Computed values

## amorphous Ta<sub>2</sub>O<sub>5</sub> surface with an OH density of 4.7 nm⁻², reaction C5H7O2* + H2O → Hacac + OH* at a full inhibitor layer of acetylacetone (enol) (bound by Hacac + OH* → C5H7O2* + H2O; 3.1 per nm²), 1.27 nm² cell, gas at 10 Pa
transition-state theory on optB88-vdW//r2SCAN+rVV10 results
remark: r2SCAN+rVV10 missed its lab check on layers' densities and losses; one patch of a glass that a learned potential made; the loss may only thin the layer; the slab has a lower form; the top comes before the co-reactant splits; with estimated vibrations
log10 of the net rate per site in s⁻¹, ignoring competing reactions (150 °C): -5.9
log10 of the net rate per site in s⁻¹, ignoring competing reactions (250 °C): -3.3
log10 of the net rate per site in s⁻¹, ignoring competing reactions (350 °C): -1.6
log10 of the net rate per site in s⁻¹, ignoring competing reactions (450 °C): -0.3

## bare tungsten(110), reaction C5H14NSi* + NH3 → SiMe3(NMe2) + NH2* at a full inhibitor layer of (dimethylamino)trimethylsilane (bound by SiMe3(NMe2) → SiC5H14N* + ½ H2; 2.0 per nm²), 1.48 nm² cell, gas at 10 Pa
transition-state theory on optB88-vdW//r2SCAN+rVV10 results
remark: r2SCAN+rVV10 missed its lab check on layers' densities and losses; includes a rearrangement of the surface; the loss may only thin the layer
log10 of the net rate per site in s⁻¹, ignoring competing reactions (150 °C): -9.1
log10 of the net rate per site in s⁻¹, ignoring competing reactions (250 °C): -7.3
log10 of the net rate per site in s⁻¹, ignoring competing reactions (350 °C): -6.1
log10 of the net rate per site in s⁻¹, ignoring competing reactions (450 °C): -5.2